Simulation summary

1. pyrite-type palladium diantimonide, -3% uniaxial strain along [110]: CHGNet 0.3.0 (machine-learned potential) strain energy 1.101 meV per atom, σ_uniaxial (tensile > 0) -0.487 GPa
2. monoclinic WMo3STe7 (#6), +2.25% shear strain between [010] and [001]: optB88-vdW electronic density of states near the Fermi level (within about 0.4 eV) 0.338 states/eV per atom, strain energy 0.640 meV per atom, τ 0.340 GPa
3. monoclinic P2TeO8 (#12): DFT (LDA) m_e* 0.71 mₑ
4. monoclinic ScSi2NbTe8 (#8), -0.75% uniaxial strain along [010]: DFT-PBEsol longest Si–neighbour distance in the first coordination sphere 2.728 angstrom
5. tetragonal Mn6SiSnC2 (#123): LDA (VWN) theoretical band gap E_g 0.00 eV
6. trigonal Ag2Ga2SSe3 (#156), on the lattice of In2Ga2SSe3: optB88-vdW electronic density of states near the Fermi level (within about 0.2 eV) 0.739 states/eV per atom
7. Ti4CdSnC2 (P-6m2), +2.4% biaxial strain in the (0001) plane, other dimensions held: DFT (LDA) electronic density of states near the Fermi level (within about 0.2 eV) 0.441 states/eV per atom, strain energy 16.61 meV per atom, avg. in-plane stress (+ = tension) 8.420 GPa
8. rhombohedral SrSiSb (#146), at 1 GPa: DFT-PBEsol ΔV/V_0 -2.273 %